Computed values

Formula  Symmetry  Functional  Permittivity at 633 nm (ε1)  Permittivity at 633 nm (ε2)
Zn₃Ca₄  #166  r2SCAN  -7.8  6.7
Ga₁₀CuLa₃  #47  r2SCAN  -0.16  26
Po₂Se₃  #12  r²SCAN+rVV10  -6.8  48
Sc₅P₄O  #79  r2SCAN  8.8  10
Pt₂TaTi  #123  r2SCAN  -6.9  28
NbVFe4  F-43m  r2SCAN  -3.2  27
AlRh₃Sc₄  #123  r2SCAN  -2.7  8.9
Au₄Ag₄Pd₃  #38  r2SCAN  -5.9  14